Computed values

PBEsol ΔSCF on r2SCAN+rVV10 geometries gives a surface Si atom (bonded to Si and 2 Ge, and to N of the adsorbate; 0.6 Å below the adsorbate-free surface's top heavy atom) beside intact adsorbed aniline on (100)-oriented Si0.5Ge0.5 with a bare surface (tilted dimers, p(2×2) superstructure) (surface coverage 0.82 nm⁻²) (remark: one random arrangement of the alloy) a Si 2p3/2 BE (vs. E_vac of the adsorbate-free surface, one-point calibration to experiment) of 104.87 eV and a Si 2p3/2 CLS relative to the substrate component of 0.58 eV.
PBEsol ΔSCF on r2SCAN+rVV10 geometries predicts that a surface Si atom (bonded to H and 2 Si, and to Cl of the adsorbate; 0.1 Å above the adsorbate-free surface's top heavy atom) beside adsorbed atomic Cl on (2×1)-reconstructed Si(100) surface with each dimer atom capped by one H (surface coverage 0.85 nm⁻²) (remark: its lab check passed, but had no case like this; a bond of the surface opens) has a Si 2p3/2 BE (vs. E_vac of the adsorbate-free surface, one-point calibration to experiment) of 105.06 eV and a Si 2p3/2 CLS relative to the substrate component of 1.07 eV.
PBEsol ΔSCF on r2SCAN+rVV10 geometries predicts that a surface Si atom (bonded to 3 N, and to Cl of the adsorbate; 0.2 Å above the adsorbate-free surface's top heavy atom) beside intact adsorbed SiCl4 on bare β-Si3N4(10-10) (coverage 0.76 per nm²) (remark: its lab check passed, but had no case like this; at best metastable, as a reacted form is lower) has a Si 2p3/2 BE (vs. E_vac of the adsorbate-free surface, one-point calibration to experiment) of 108.12 eV and a Si 2p3/2 CLS relative to the substrate component of 0.85 eV.